DFT results

According to r2SCAN-D4/SMD//B3LYP-D4, the scission of the Si-N bond of Si(OH)3-NHSi(OH)3 (a Si3N4 model cluster) by H2F3⁻ in aqueous solution (1 M etchant, 3 more waters treated explicitly, associative channel, distinct from the lowest-lying path found) (remark: this method missed its lab check; ωB97M-V's Si-N barriers are far below those from measured etch rates) has a ΔG‡ at 25 °C (maximum rise in G from the reactants or any prior minimum) of 48.1 kJ mol⁻¹.

At the ωB97M-V/C-PCM//B3LYP-D4 level, the aqueous cleavage of the Si-O bond of Si(OH)3-OAs(OH)2 (a cluster model of arsenic-doped oxide) by OH⁻ with N(CH3)4⁺ (with 3 extra waters treated explicitly, 1 mol L⁻¹ preassembled etchant, via an associative path other than the lowest path identified) (remark: this method missed its lab check) shows a ΔG‡ at 25 °C (maximum rise in G from the reactants or any prior minimum) of 64.5 kJ mol⁻¹.

According to ωB97M-V/SMD//B3LYP-D4, the aqueous cleavage of the Ga-O bond of Ga(OH)2(H2O)-OSn(OH)3 (a cluster model of an oxide of In, Ga, Zn or Sn, such as IGZO or ITO) by HF2⁻ (3 additional explicit H₂O, etchant at 1 mol L⁻¹, path starting with binding of the new group at the metal center) (remark: this method missed its lab check; the metal has fewer neighbors than in many solids, so may react far more easily than its film; the metal may hold too few waters; ωB97M-V's barriers on metals are below measured ones; forms with a further bridge, which can be much lower, were left out) has a ΔG‡ at 25 °C (maximum rise in G from the reactants or any prior minimum) of 36.4 kJ mol⁻¹ and a log10 of the pseudo-first-order Eyring rate constant per bond in s⁻¹ at 25 °C and 1 mol/L etchant of 6.4.

According to ωB97M-V/SMD//B3LYP-D4, the reaction in which HF in water splits the Si–N bond of Si(OH)-NH at one vertex of a Si4(NH)6 cage mimicking silicon nitride (all other vertices bearing H) (1 M etchant, 3 more waters treated explicitly, associative channel, distinct from the lowest-lying path found) (remark: this method missed its lab check; ωB97M-V's Si-N barriers are far below those from measured etch rates) has a ΔG‡ at 25 °C (maximum rise in G from the reactants or any prior minimum) of 20.1 kJ mol⁻¹.

According to PBE0-D3(BJ)/SMD//B3LYP-D4, the breaking of the Si-N bond by F⁻(aq) in silicon nitride modeled as the cluster SiF3-NHSiH3 (1 M etchant, 4 more waters treated explicitly, associative channel, distinct from the lowest-lying path found) (remark: this method missed its lab check; ωB97M-V's Si-N barriers are far below those from measured etch rates) has a ΔG‡ at 25 °C (maximum rise in G from the reactants or any prior minimum) of 43.4 kJ mol⁻¹.

According to PBE0-D3(BJ)/SMD//B3LYP-D4, hydrolytic Si–N scission by the acid H3O⁺(aq) in a Si(OH)3-NHSi(NH2)3 cluster representing silicon nitride (extra explicit waters: 3, etchant: 1 M, mechanism: associative) (remark: this method missed its lab check; ωB97M-V's Si-N barriers are far below those from measured etch rates) has a ΔG‡ at 25 °C (maximum rise in G from the reactants or any prior minimum) of 57.9 kJ mol⁻¹ and a log10 of the pseudo-first-order Eyring rate constant per bond in s⁻¹ at 25 °C and 1 mol/L etchant of 2.6.

According to PBE0-D3(BJ)/SMD//B3LYP-D4, the breaking of the Si-N bond in a cluster model of SiBN, Si(NH2)3-NHBH2, on reaction with HF2⁻ in the aqueous phase (extra explicit waters: 3, etchant: 1 M, mechanism: associative) (remark: this method missed its lab check; probably overstates the barrier, as another protonated group would leave first; ωB97M-V's Si-N barriers are far below those from measured etch rates) has an overall free-energy barrier ΔG‡ (25 °C, largest climb from the reactants or any earlier minimum, even an off-pathway one) of 76.6 kJ mol⁻¹ and a log10 of the pseudo-first-order Eyring rate constant per bond in s⁻¹ at 25 °C and 1 mol/L etchant of -0.6.

At the LC-ωPBE-D3(BJ)/SMD//B3LYP-D4 level, oxidation by aqueous peracetic acid (PAA) of the Ge–Ge bond in germanium modeled as a Ge(GeH3)(OH)F–GeH3 cluster (multistep oxidation in 1 M etchant with 3 extra explicit solvent waters) (remark: this method missed its lab check; B3LYP-D4 and ωB97M-V disagree, so the saddle may be misplaced; ωB97M-V's barriers for Ge and SiGe are far above those from measured etch rates) shows a ΔG‡ at 25 °C (maximum rise in G from the reactants or any prior minimum) of 127.2 kJ mol⁻¹ and a log10 of the pseudo-first-order Eyring rate constant per bond in s⁻¹ at 25 °C and 1 mol/L etchant of -9.5.

According to ωB97M-V/SMD//B3LYP-D4, F⁻-mediated splitting of Ge(OH)F2-SiH3 (SiGe model cluster) at its Ge–Si bond under aqueous conditions (extra explicit waters: 3, etchant: 1 M, mechanism: associative) (remark: this method missed its lab check; ωB97M-V's barriers for Ge and SiGe are far above those from measured etch rates) has a ΔG‡ at 25 °C (maximum rise in G from the reactants or any prior minimum) of 154.7 kJ mol⁻¹, a log10 of the pseudo-first-order Eyring rate constant per bond in s⁻¹ at 25 °C and 1 mol/L etchant of -14.3 and a base-10 logarithm of the second-order rate constant per bond in L/(mol·s) from the Eyring equation at 25 °C and infinite dilution of -13.6.

According to r2SCAN-D4/SMD//B3LYP-D4, the aqueous SiF3-NHCH3 + HF + H3O⁺ reaction (Si–N cleavage, SiCN cluster model) (3 extra explicit H2O, [preassociated etchant] = 1 M, associative mechanism) (remark: this method missed its lab check; ωB97M-V's Si-N barriers are far below those from measured etch rates) has a ΔG‡ at 25 °C (maximum rise in G from the reactants or any prior minimum) of 74.2 kJ mol⁻¹ and a log10 of the per-bond transition state theory rate in s⁻¹ at 25 °C with 1 M preformed etchant complex of -0.2.

At the LC-ωPBE-D3(BJ)/SMD//B3LYP-D4 level, germanium-silicon bond oxidation by an aqueous etchant of H2O2 plus HF in the Ge(OH)3-SiH3 cluster used to model SiGe (stepwise oxidation by 1 molar preassociated etchant with 3 added explicit waters) (remark: this method missed its lab check; ωB97M-V's barriers for Ge and SiGe are far above those from measured etch rates) shows a ΔG‡ at 25 °C (maximum rise in G from the reactants or any prior minimum) of 101.3 kJ mol⁻¹ and a log10 of the per-bond transition state theory rate in s⁻¹ at 25 °C with 1 M preformed etchant complex of -5.0.

At the PBE0-D3(BJ)/SMD//B3LYP-D4 level, NH3-mediated Si–N bond hydrolysis in Si(CH3)(NH2)2–NHSiH3 (SiCN cluster model) in water (extra explicit waters: 3, etchant: 1 M, mechanism: associative) (remark: this method missed its lab check; ωB97M-V's Si-N barriers are far below those from measured etch rates) shows a ΔG‡ at 25 °C (maximum rise in G from the reactants or any prior minimum) of 71.1 kJ mol⁻¹ and a log10 of the pseudo-first-order Eyring rate constant per bond in s⁻¹ at 25 °C and 1 mol/L etchant of 0.3.

At the LC-ωPBE-D3(BJ)/SMD//B3LYP-D4 level, the aqueous cleavage of the Ta-O bond of TaO(OH)2-OTaO(OH)2 (a cluster model of Ta2O5) by F⁻ (no further explicit waters, etchant at 1 mol/L, a path on which the metal first binds the new group) (remark: this method missed its lab check; the metal has fewer neighbors than in many solids, so may react far more easily than its film; the metal may hold too few waters; with so few waters the barrier may be far off; ωB97M-V's barriers on metals are below measured ones; forms with a further bridge, which can be much lower, were left out) shows a ΔG‡ at 25 °C (maximum rise in G from the reactants or any prior minimum) of 83.0 kJ mol⁻¹ and a log10 of the pseudo-first-order Eyring rate constant per bond in s⁻¹ at 25 °C and 1 mol/L etchant of -1.8.

At the r2SCAN-D4/SMD//B3LYP-D4 level, the wet-etch step in which HF in water breaks the Hf-O bond of the HfO2 cluster model Hf(OH)3-OHf(OH)3 (no extra explicit waters, [etchant] = 1 mol/L, route where the incoming group first coordinates the metal) (remark: this method missed its lab check; the metal has fewer neighbors than in many solids, so may react far more easily than its film; the metal may hold too few waters; ωB97M-V's barriers on metals are below measured ones; forms with a further bridge, which can be much lower, were left out) shows a ΔG‡ at 25 °C (maximum rise in G from the reactants or any prior minimum) of 60.3 kJ mol⁻¹ and a log10 of the pseudo-first-order Eyring rate constant per bond in s⁻¹ at 25 °C and 1 mol/L etchant of 2.2.

According to ωB97M-V/SMD//B3LYP-D4, the H3O⁺-assisted cleavage of the Si–N bond of Si(NH2)F2-N(SiH3)2 (a Si3N4 model cluster) by H3PO4 in water (with 3 extra waters treated explicitly, 1 mol L⁻¹ preassembled etchant, via an associative path other than the lowest path identified) (remark: this method missed its lab check; rough, as a constrained structure stands in for a saddle; ωB97M-V's Si-N barriers are far below those from measured etch rates) has a ΔG‡ at 25 °C (maximum rise in G from the reactants or any prior minimum) of 48.3 kJ mol⁻¹.

At the r2SCAN-D4/SMD//B3LYP-D4 level, the hafnium silicate model compound Si(OH)3-OHf(OH)3 undergoing Si–O cleavage by H3PO4 in aqueous medium (extra explicit waters: 3, etchant: 1 M, mechanism: associative) (remark: this method missed its lab check; the metal has fewer neighbors than in many solids, so may react far more easily than its film; the metal may hold too few waters; forms with a further bridge, which can be much lower, were left out) shows a ΔG‡ at 25 °C (maximum rise in G from the reactants or any prior minimum) of 78.6 kJ mol⁻¹ and a log10 of the pseudo-first-order Eyring rate constant per bond in s⁻¹ at 25 °C and 1 mol/L etchant of -1.0.

At the PBE0-D3(BJ)/SMD//B3LYP-D4 level, splitting of Si(CH3)(OH)2–OSiH3 (a cluster mimicking low-k organosilica) at the Si–O bond by OH⁻ under aqueous conditions (microsolvated with 1 extra H2O, 1 mol·L⁻¹ etchant, associative (via adduct)) (remark: this method missed its lab check; with so few waters the barrier may be far off) shows a ΔG‡ at 25 °C (maximum rise in G from the reactants or any prior minimum) of 58.0 kJ mol⁻¹ and a log10 of the pseudo-first-order Eyring rate constant per bond in s⁻¹ at 25 °C and 1 mol/L etchant of 2.6.

At the LC-ωPBE-D3(BJ)/SMD//B3LYP-D4 level, the aqueous cleavage of the Si-F bond of Si(OH)3-F by water (6 further explicit waters, in pure water, an alternative to the lowest path found, associative path) (remark: this method missed its lab check) shows a ΔG‡ at 25 °C (maximum rise in G from the reactants or any prior minimum) of 67.2 kJ mol⁻¹.

At the LC-ωPBE-D3(BJ)/SMD//B3LYP-D4 level, the aqueous cleavage of the Si-O bond of Si(OH)3-OB(OH)3⁻ (a cluster model of borosilicate glass) by HO2⁻ (keeping its O-O bond) (extra explicit waters: 3, etchant: 1 M, mechanism: associative) (remark: this method missed its lab check; continuum solvation is poor at so high a charge) shows a ΔG‡ at 25 °C (maximum rise in G from the reactants or any prior minimum) of 66.7 kJ mol⁻¹ and a log10 of the pseudo-first-order Eyring rate constant per bond in s⁻¹ at 25 °C and 1 mol/L etchant of 1.1.

According to r2SCAN-D4/SMD//B3LYP-D4, the H3O⁺-assisted cleavage of the Si–N bond of Si(OH)3-NHSiH3 (a Si3N4 model cluster) by H3PO4 in water (3 extra explicit H2O, [preassociated etchant] = 1 M, associative mechanism) (remark: this method missed its lab check; ωB97M-V's Si-N barriers are far below those from measured etch rates) has a ΔG‡ at 25 °C (maximum rise in G from the reactants or any prior minimum) of 36.1 kJ mol⁻¹ and a log10 of the per-bond transition state theory rate in s⁻¹ at 25 °C with 1 M preformed etchant complex of 6.5.

At the r2SCAN-D4/SMD//B3LYP-D4 level, the aqueous cleavage of the In-O bond of In(OH)2(H2O)-OZn(OH)(H2O)2 (a cluster model of an oxide of In, Ga, Zn or Sn, such as IGZO or ITO) by HF (3 further explicit waters, etchant at 1 mol/L, a path on which the metal first binds the new group) (remark: this method missed its lab check; the metal has fewer neighbors than in many solids, so may react far more easily than its film; the metal may hold too few waters; ωB97M-V's barriers on metals are below measured ones; forms with a further bridge, which can be much lower, were left out) shows a ΔG‡ at 25 °C (maximum rise in G from the reactants or any prior minimum) of 32.1 kJ mol⁻¹ and a log10 of the pseudo-first-order Eyring rate constant per bond in s⁻¹ at 25 °C and 1 mol/L etchant of 7.2.

According to ωB97M-V/SMD//B3LYP-D4, aq. H2O2 oxidation of SiH2(GeH3)-GeH3 (Si-Ge bond, SiGe cluster model) (concerted oxidation pathway, an alternative to the lowest one located, 2 additional explicit waters, etchant concentration 1 mol/L) (remark: this method missed its lab check; ωB97M-V's barriers for Ge and SiGe are far above those from measured etch rates) has a ΔG‡ at 25 °C (maximum rise in G from the reactants or any prior minimum) of 139.7 kJ mol⁻¹.

At the PBE0-D3(BJ)/SMD//B3LYP-D4 level, the aqueous cleavage of the Ge-O bond of Ge(OGeH3)(OH)2-OGeH3 (a cluster model of GeO2) by HF2⁻ (3 further explicit waters, etchant at 1 mol/L, associative path) (remark: this method missed its lab check) shows a ΔG‡ at 25 °C (maximum rise in G from the reactants or any prior minimum) of 36.3 kJ mol⁻¹ and a log10 of the pseudo-first-order Eyring rate constant per bond in s⁻¹ at 25 °C and 1 mol/L etchant of 6.4.

According to ωB97M-V/C-PCM//B3LYP-D4, H3PO4 attack on the Hf-O bond of the cluster Hf(OH)3-OY(OH)2(H2O) representing doped or mixed HfO2, aqueous phase (3 additional explicit H₂O, etchant at 1 mol L⁻¹, path starting with binding of the new group at the metal center) (remark: this method missed its lab check; the metal has fewer neighbors than in many solids, so may react far more easily than its film; the metal may hold too few waters; ωB97M-V's barriers on metals are below measured ones; forms with a further bridge, which can be much lower, were left out) has an overall free-energy barrier ΔG‡ (25 °C, largest climb from the reactants or any earlier minimum, even an off-pathway one) of 58.5 kJ mol⁻¹ and a log10 of the pseudo-first-order Eyring rate constant per bond in s⁻¹ at 25 °C and 1 mol/L etchant of 2.6.